Simulation summary

With DFT-LDA, we obtain for Pb5SnSe6 (P-3m1) (+1% biaxial strain in the (11-20) plane) (remark: doubtful: the gap is so narrow that the bands may be crossed or inverted) a calculated direct band gap of 0.127 eV.